Calculated properties

PbSn5Se5S (No. 8); PBE0-1/3 (remark: doubtful: it includes the strain energy of another functional's geometry); formation energy referenced to the C2/m phases of PbSn5Se6 and PbSn5S6 2.058 meV per atom